formula & space group & case & theory & remark & result \\
\hline
La3Y3ScSe8 & R-3m & Va_Y^{0}, cell size N_atoms = 30 & AM05 & - & N(E) within ~0.4 eV of EF 0.429 states/eV per atom \\
HfAlC2 & P4/mmm & - & DFT (PBEsol) & - & N(E) within ~0.4 eV of EF 0.523 states/eV per atom \\
GaAlNAs & P2221 & Se_As, substituted fraction x = 1/8 & r2SCAN+SOC & - & N(E) within ~0.4 eV of EF 0.067 states/eV per atom \\
SrZn3Sb3 & R-3 & Zn_i^{0}, cell size N_atoms = 28 & GAM & - & N(E) within ~0.4 eV of EF 0.248 states/eV per atom \\
MgHf4S8 & C2/m & - & DFT-LDA & - & N(E) within ~0.4 eV of EF 0.347 states/eV per atom \\
gamma-TiAl & P4/mmm & Ti_Al^{0}, cell size N_atoms = 32 & LAK & - & N(E) within ~0.4 eV of EF 0.854 states/eV per atom \\
PtPd4Ni4 & I4/mmm & - & DFT (PBEsol) & - & N(E) within ~0.4 eV of EF 1.477 states/eV per atom; spin polarisation near the Fermi level -49.84 %; highest spin magnetic moment among all atomic sites 0.802 μ_B \\
Ti2Ta5 & I4/mmm & - & r2SCAN meta-GGA & - & N(E) within ~0.4 eV of EF 1.498 states/eV per atom \\
Ag8Cu & P-31m & Va_Ag^{0} (next to 9 Ag and 3 Cu), cell size N_atoms = 27 & DFT (PBEsol) & doubtful & N(E) within ~0.4 eV of EF 0.264 states/eV per atom \\
HfSnTe4 & P3m1 & - & TM & - & N(E) within ~0.4 eV of EF 0.328 states/eV per atom \\
Y4As3Te & Pmmm & - & r2SCAN+rVV10 & - & N(E) within ~0.4 eV of EF 0.234 states/eV per atom \\
Y3PtAl3Si2 & P-62m & Y_i^{0}, cell size N_atoms = 27 & r2SCAN meta-GGA & - & N(E) within ~0.4 eV of EF 0.383 states/eV per atom \\